A Ti substitutional on Ba (Ti_{Ba}) in hexagonal barium nickelate (BaNiO3) (P63mc) (on 1 of 6 sublattice sites) was studied in TASK, where its net μ_spin per cell equals 1.996 μ_B and its highest spin moment of any atom equals 0.601 μ_B. A neutral H interstitial (H_{i}) in hexagonal cesium nickel bromide (CsNiBr3) (P63/mmc) (30 atoms per supercell) was studied in PBEsol, where its net μ_spin per cell equals 11 μ_B and its highest spin moment of any atom equals 1.369 μ_B. Within r2SCAN+rVV10, the neutral Na vacancy (V_{Na}) in rhombohedral sodium manganese trichloride (NaMnCl3) (R-3) (30 atoms per supercell) is found to have a net μ_spin per cell of 29 μ_B and a highest spin moment of any atom of 4.562 μ_B. Within LDA, an As substitutional on S (As_{S}) in rhombohedral ordered ZnS0.2Se0.6Te0.2 (R3m) (on 1 of 4 sublattice sites) (remark: doubtful) is found to have a net μ_spin per cell of 0.193 μ_B and a highest spin moment of any atom of 0.035 μ_B. A Fe substitutional on Si (Fe_{Si}) in B20 cobalt monosilicide (on 1 of 16 sublattice sites) was studied in LDA (remark: doubtful: the moment doesn't fit the electron count, so bands are partly filled on this k-mesh), where its net μ_spin per cell equals 4.664 μ_B and its highest spin moment of any atom equals 2.672 μ_B. The neutral Cd vacancy (V_{Cd}) (site 4 of 4) in monoclinic ordered Mg0.25Cd0.5Zn0.25O (Cm) (32 atoms per supercell) was studied in vdW-DF2, where its net μ_spin per cell equals 1.996 μ_B and its highest spin moment of any atom equals 0.322 μ_B. Within LDA, a Pb substitutional on Al (Pb_{Al}) in rhombohedral AlAg2KF6 (R-3) (on 1 of 4 sublattice sites) is found to have a net μ_spin per cell of 1 μ_B and a highest spin moment of any atom of 0.152 μ_B. An As substitutional on Ag (As_{Ag}) in trigonal silver aluminum sulfide (AgAlS2) (P3m1) (on 1 of 9 sublattice sites) was studied in BEEF-vdW, where its net μ_spin per cell equals 1.999 μ_B and its highest spin moment of any atom equals 0.497 μ_B. Within r2SCAN+rVV10, the neutral P vacancy (V_{P}) in orthorhombic B4N3P (Amm2) (64 atoms per supercell) is found to have a net μ_spin per cell of 1 μ_B and a highest spin moment of any atom of 0.119 μ_B. Within N12, a neutral Sn-on-Te antisite (next to 1 Ca, 3 Pb and 2 Sn) in CaPb2SnTe4 (P2/m) (32-atom cell) (remark: doubtful) is found to have a net μ_spin per cell of 0.296 μ_B and a highest spin moment of any atom of 0.039 μ_B. Within PBEsol+SOC, a Fe substitutional on Sn (Fe_{Sn}) (site 1 of 2) in rhombohedral tin disulfide (SnS2) (R-3m) (on 1 of 12 sublattice sites) is found to have a net μ_spin per cell of 2 μ_B, a highest spin moment of any atom of 1.915 μ_B and a max. abs. orbital moment on a single atom of 0.190 μ_B. Si substituting for As (7-fold site) in CaAs2 (Pnma) (1 in 16) was studied in r2SCAN (remark: doubtful), where its net μ_spin per cell equals 0.482 μ_B and its highest spin moment of any atom equals 0.078 μ_B. Within PBEsol, the neutral I vacancy (V_{I}) in tetragonal Cs2TeI4 (I4/mmm) (28 atoms per supercell) is found to have a net μ_spin per cell of 1 μ_B and a highest spin moment of any atom of 0.412 μ_B. A Se substitutional on I (Se_{I}) in a sheet of ZrS2I2 (on 1 of 12 sublattice sites) was studied in PBEsol, where its net μ_spin per cell equals 1 μ_B and its highest spin moment of any atom equals 0.421 μ_B. A neutral Al-on-As antisite defect (Al_{As}) (site 1 of 4) in triclinic Al5InP2As4 (P1) (24 atoms per supercell) was studied in PBEsol (remark: doubtful: the moment doesn't fit the electron count, so bands are partly filled on this k-mesh), where its net μ_spin per cell equals 0.666 μ_B and its highest spin moment of any atom equals 0.109 μ_B. A neutral Ti vacancy in TiP2S6 (R3) (36-atom cell) was studied in PBEsol (remark: doubtful: the moment doesn't fit the electron count, so bands are partly filled on this k-mesh), where its net μ_spin per cell equals 1.576 μ_B and its highest spin moment of any atom equals 0.357 μ_B. Within BLYP, a Ti substitutional on Ir (Ti_{Ir}) in cubic IrNaK2H6 (Fm-3m) (on 1 of 4 sublattice sites) is found to have a net μ_spin per cell of 1 μ_B and a highest spin moment of any atom of 0.773 μ_B. Within BLYP, a Ga substitutional on Si (Ga_{Si}) in cubic SiC2N4 (Pn-3m) (on 1 of 8 sublattice sites) is found to have a net μ_spin per cell of 0.927 μ_B and a highest spin moment of any atom of 0.049 μ_B. Within r2SCAN, a neutral F interstitial (F_{i}) in orthorhombic BiSc2LaO6 (Pmm2) (30 atoms per supercell) is found to have a net μ_spin per cell of 1 μ_B and a highest spin moment of any atom of 0.163 μ_B. An Al substitutional on Ge (Al_{Ge}) in monoclinic NiLa2GeO6 (C2/m) (on 1 of 4 sublattice sites) was studied in r2SCAN (remark: not the ground state), where its net μ_spin per cell equals 7 μ_B and its highest spin moment of any atom equals 1.603 μ_B. A Rh substitutional on Si (Rh_{Si}) in cubic perovskite strontium metasilicate (on 1 of 8 sublattice sites) was studied in PBEsol, where its net μ_spin per cell equals 1 μ_B and its highest spin moment of any atom equals 0.414 μ_B. Within PBEsol, a neutral H interstitial (H_{i}) in trigonal InHgTlCl6 (P312) (27 atoms per supercell) is found to have a net μ_spin per cell of 1 μ_B and a highest spin moment of any atom of 0.384 μ_B. Within PBEsol, a Bi substitutional on Te (Bi_{Te}) (next to 2 Sb and 1 Y) in monoclinic YK2SbTe4 (P2/m) (on 1 of 16 sublattice sites) is found to have a net μ_spin per cell of 1 μ_B and a highest spin moment of any atom of 0.184 μ_B. Within B3LYP, the neutral S vacancy (V_{S}) (site 1 of 4) in pseudo-hollandite Cr5TlS8 (28 atoms per supercell) (remark: not the ground state) is found to have a net μ_spin per cell of 32 μ_B and a highest spin moment of any atom of 3.283 μ_B.